Calculated properties

Crystal & Space group & Case & Functional & Average volume per atom [A^3/atom] \\
\hline
PdAuAgSn & I4̄m2 & - & r2SCAN & 18 \\
Hg3As2I2 & C2/m & - & HSE06+D3(BJ) & 30 \\
Ga₃AlP₃Sb & Amm2 & - & MACE-MPA-0 (machine-learned potential) & 23 \\
La₆LuScO₂ & Fm3̄m & -0.5% biaxial strain parallel to (001) & HSE06 & 27 \\